Calculated properties

compound; case; method; remark; net Cu growth per cycle at 100 °C [atoms/nm²]
thermal ALD of Cu on Cu(111) from Cu(hfac)2, then NH3, then H2; doses: 10 Pa for 2 s then 100 Pa for 10 s then 100 Pa for 10 s, with 5 s purges, hfac: hexafluoroacetylacetonate; a mean-field microkinetic model on rev-vdW-DF2 (worse than guessing on published processes); "this model missed its lab check; the precursor already loosens a ligand as it lands; the model has no sink for the precursor's carbon, so any that stays limits growth; no growth of Cu, with solid C favoured; that may be false, as this functional puts deposition too far uphill; not yet steady; a gap in growth may be false, as a full layer can jam in the model"; 0.026